Simulation summary

Boltzmann equation in the hybrid HSE06 predicts that BiCuPdSe3 in P212121 has an off-diagonal share of the lattice thermal conductivity at 300 K in an HSE06 BTE calculation of 7.95 %, a κ_L anisotropy (max/min) at 300 K from the HSE06 phonon BTE of 1.96, a lattice thermal conductivity along the least conductive direction at 300 K (BTE, HSE06) of 1.11 W/(m·K), a mean ratio of phonon linewidth to phonon frequency at 300 K from the Boltzmann equation with HSE06 force constants of 2.51 % and an orientation-averaged phonon thermal conductivity at 300 K calculated with the HSE06 hybrid functional of 1.5 W/(m·K).
Boltzmann equation in the hybrid HSE06 predicts that orthorhombic hafnium carbodiimide in Pbcn, orthorhombic has an off-diagonal share of the lattice thermal conductivity at 300 K in an HSE06 BTE calculation of 16.06 %, a κ_L anisotropy (max/min) at 300 K from the HSE06 phonon BTE of 1.65, a lattice thermal conductivity along the least conductive direction at 300 K (BTE, HSE06) of 1.74 W/(m·K), a mean ratio of phonon linewidth to phonon frequency at 300 K from the Boltzmann equation with HSE06 force constants of 3.46 % and an orientation-averaged phonon thermal conductivity at 300 K calculated with the HSE06 hybrid functional of 2.18 W/(m·K).
Boltzmann equation in the hybrid HSE06 gives monoclinic In2Cu2Se3S in C2, monoclinic an off-diagonal share of the lattice thermal conductivity at 300 K in an HSE06 BTE calculation of 1.84 %, a κ_L anisotropy (max/min) at 300 K from the HSE06 phonon BTE of 1.15, a lattice thermal conductivity along the least conductive direction at 300 K (BTE, HSE06) of 5.29 W/(m·K), a mean ratio of phonon linewidth to phonon frequency at 300 K from the Boltzmann equation with HSE06 force constants of 3.06 % and an orientation-averaged phonon thermal conductivity at 300 K calculated with the HSE06 hybrid functional of 5.6 W/(m·K).
Boltzmann equation in the hybrid HSE06 gives tetragonal Gd2EuS4 in I-42d, tetragonal an off-diagonal share of the lattice thermal conductivity at 300 K in an HSE06 BTE calculation of 14.46 % and a mean ratio of phonon linewidth to phonon frequency at 300 K from the Boltzmann equation with HSE06 force constants of 2.91 %.
Boltzmann equation in the hybrid HSE06 gives monoclinic Co3C2O10Se2 in C2/m, monoclinic an off-diagonal share of the lattice thermal conductivity at 300 K in an HSE06 BTE calculation of 11.16 % and a mean ratio of phonon linewidth to phonon frequency at 300 K from the Boltzmann equation with HSE06 force constants of 3.69 %.
Boltzmann equation in the hybrid HSE06 gives cubic SrBa2SeO6 in Fm-3m, cubic an off-diagonal share of the lattice thermal conductivity at 300 K in an HSE06 BTE calculation of 9.00 %, a κ_L anisotropy (max/min) at 300 K from the HSE06 phonon BTE of 1.00, a lattice thermal conductivity along the least conductive direction at 300 K (BTE, HSE06) of 2.58 W/(m·K), a mean ratio of phonon linewidth to phonon frequency at 300 K from the Boltzmann equation with HSE06 force constants of 2.70 % and an orientation-averaged phonon thermal conductivity at 300 K calculated with the HSE06 hybrid functional of 2.58 W/(m·K).
Boltzmann equation in the hybrid HSE06 gives tetragonal Ga2MgGeN4 in I-42m, tetragonal an off-diagonal share of the lattice thermal conductivity at 300 K in an HSE06 BTE calculation of 0.15 %, a κ_L anisotropy (max/min) at 300 K from the HSE06 phonon BTE of 1.01, a smallest principal value of the lattice thermal conductivity tensor at 300 K (HSE06) of 90.87 W/(m·K), a mean ratio of phonon linewidth to phonon frequency at 300 K from the Boltzmann equation with HSE06 force constants of 0.41 % and a mean phonon thermal conductivity at 300 K from Boltzmann transport with the HSE06 hybrid functional of 91.23 W/(m·K).
Boltzmann equation in the hybrid HSE06 gives tetragonal Zn2OS in I-42d, tetragonal an off-diagonal share of the lattice thermal conductivity at 300 K in an HSE06 BTE calculation of 1.05 %, a maximum-to-minimum directional phonon thermal conductivity ratio at 300 K from HSE06 of 1.05, a smallest principal value of the lattice thermal conductivity tensor at 300 K (HSE06) of 20.05 W/(m·K), a mean relative phonon linewidth at 300 K (HSE06) of 1.4 % and a mean phonon thermal conductivity at 300 K from Boltzmann transport with the HSE06 hybrid functional of 20.35 W/(m·K).
Boltzmann equation in the hybrid HSE06 predicts that beta-PtO2 in Pnnm has an off-diagonal share of the lattice thermal conductivity at 300 K in an HSE06 BTE calculation of 0.17 %, a κ_L anisotropy (max/min) at 300 K from the HSE06 phonon BTE of 1.87, a lattice thermal conductivity along the least conductive direction at 300 K (BTE, HSE06) of 62.41 W/(m·K), a mean ratio of phonon linewidth to phonon frequency at 300 K from the Boltzmann equation with HSE06 force constants of 0.38 %, a mean phonon thermal conductivity at 300 K from Boltzmann transport with the HSE06 hybrid functional of 80.68 W/(m·K) and a directionally averaged HSE06 κ_L at 300 K with 20 nm grains of 16.32 W/(m·K).
Boltzmann equation in the hybrid HSE06 gives monoclinic Ga2LiNaSi4O12 in C2, monoclinic an off-diagonal share of the lattice thermal conductivity at 300 K in an HSE06 BTE calculation of 22.12 %, a κ_L anisotropy (max/min) at 300 K from the HSE06 phonon BTE of 1.72, a smallest principal value of the lattice thermal conductivity tensor at 300 K (HSE06) of 2.56 W/(m·K), a mean ratio of phonon linewidth to phonon frequency at 300 K from the Boltzmann equation with HSE06 force constants of 4.66 % and a mean phonon thermal conductivity at 300 K from Boltzmann transport with the HSE06 hybrid functional of 3.29 W/(m·K).
Boltzmann equation in the hybrid HSE06 predicts that double perovskite strontium copper tellurate has an off-diagonal share of the lattice thermal conductivity at 300 K in an HSE06 BTE calculation of 18.80 % and a mean ratio of phonon linewidth to phonon frequency at 300 K from the Boltzmann equation with HSE06 force constants of 5.43 %.
Boltzmann equation in the hybrid HSE06 predicts that perovskite yttrium scandate has an off-diagonal share of the lattice thermal conductivity at 300 K in an HSE06 BTE calculation of 19.00 %, a maximum-to-minimum directional phonon thermal conductivity ratio at 300 K from HSE06 of 1.17, a smallest principal value of the lattice thermal conductivity tensor at 300 K (HSE06) of 3.04 W/(m·K), a mean relative phonon linewidth at 300 K (HSE06) of 3.8 % and a mean phonon thermal conductivity at 300 K from Boltzmann transport with the HSE06 hybrid functional of 3.26 W/(m·K). In experiments on YScO3 (cubic sesquioxide, Ia-3), the thermal conductivity is 4.1 W/(m K) (single crystal, undoped).